CuAu-ordered GaAlAs₂, n-type conduction
functional: HSE06 + spin-orbit coupling
highest power factor over relaxation time (with a coefficient of at least 100 microvolt per K, 300 K): 5.2 ×10¹⁰ W/(m K² s)
highest power factor over relaxation time (with a coefficient of at least 100 microvolt per K, 600 K): 40 ×10¹⁰ W/(m K² s)

orthorhombic Cs₂TiOF₄ (space group Cmcm)
functional: DFT (r2SCAN)
mean on site force constant (Cs): 35 N/m
mean on site force constant (Ti): 582 N/m
mean on site force constant (O): 244 N/m
mean on site force constant (F): 103 N/m

trigonal Ge₃TeSe₂ (space group P3m1)
functional: r²SCAN+rVV10 and r²SCAN
strongest infrared line: 99 cm-1
strongest infrared line's intensity: 3670 km/mol
total infrared intensity: 4364 km/mol
highest polar longitudinal frequency: 204 cm-1

rhombohedral ScAsO₃ (space group R3m)
functional: DFT (r2SCAN)
mean phonon frequency (Sc): 286 cm-1
mean phonon frequency (As): 228 cm-1
mean phonon frequency (O): 428 cm-1